Calculated properties

TM predicts that Ta at the Nb position in Heusler NbNi2Ga (Fm-3m) (1 of 8 replaced) has a density of states within about 0.4 eV of the Fermi energy of 0.646 states/eV per atom. hybrid DFT (HSE06) gives a neutral Pt antisite on the Pd site (6-fold site) in Sr3PtPd8 (C2/m) (36-site supercell) a density of states within about 0.4 eV of the Fermi energy of 0.472 states/eV per atom.